1. ScNdGe (I4/mmm, no. 139), (001)-oriented surface, 7.9-Å-thick slab: DFT-r2SCAN work function 2.1 eV
2. Cu₃Sc₃Se₄S₂ (Cm, no. 8): DFT (LDA) hole mass (harmonic mean over directions) 0.387 m_e
3. Cu2SnCl6 (R-3): rVV10 lowest optical phonon at the zone centre (negative if imaginary) 56.53 cm⁻¹
4. Pd₅Ir (P6̄m2, no. 187), (112̄0)-oriented surface, 4.1-Å-thick slab: DFT (LDA) work function 5.0 eV
5. Ag₂AsS₃ (Imm2, no. 44), (010)-oriented surface, 22.8-Å-thick slab: DFT-r2SCAN density of states within about 0.2 eV of the Fermi level 0.362 states/eV per atom
6. CuAg₂Mg₄ (R3̄m, no. 166), neutral Mg-site vacancy (13-fold site), 28-atom supercell: DFT-r2SCAN mean outward shift of the defect site's first shell of neighbours -0.204 Å, largest shift of a host atom 2.243 Å
7. PdPt (P6̄m2, no. 187): DFT-PBEsol density of states within about 0.4 eV of the Fermi level 1.725 states/eV per atom
8. InNb₂C MAX phase, neutral C-site vacancy, vs. pure elements, 32 atoms/cell: DFT-PBEsol defect formation energy 2.7 eV
9. HfTe₄ (P4/mcc, no. 124): r²SCAN-L energy of formation -0.5 eV per atom
10. Ca₃STe₂ (P6₃/mmc, no. 194): DFT-HSE06 lattice constant a 4.294 Å, lattice constant c 22.07 Å
11. PdYAs₂ (C2/m, no. 12), neutral As-site vacancy (4-fold site), vs. pure elements, 32 atoms/cell: PET-OMAD-S (machine-learned potential) defect formation energy 1.4 eV
12. MgNi2H3 (Cmce), (110) surface, 8.0 Å film: r²SCAN+rVV10 density of states within about 0.2 eV of the Fermi level 0.286 states/eV per atom
13. WRuO₅ (Pmma, no. 51), (110)-oriented surface, 4.0-Å-thick slab: PBEsol+DMFT largest lasting moment of a d shell in the paramagnet 0.601 μB, largest instantaneous moment of a d shell 1.770 μB, mass enhancement of the quasiparticles 1.413
14. MgCd2Cl6 (C2/m): TASK mean electron mass 0.66 electron masses
15. AuAg₂Ca₃PSb₂ (Amm2, no. 38): r²SCAN+rVV10 calculated band gap 0.0 eV
16. Co4NiCu (P3m1): DFT-HSE06 (remark: doubtful: the run may have ended in a false, metastable or unconverged electronic or spin state) density of states within about 0.2 eV of the Fermi level 0.351 states/eV per atom, spin polarisation near the Fermi level -42.90 %, largest spin moment on one atom 2.043 μB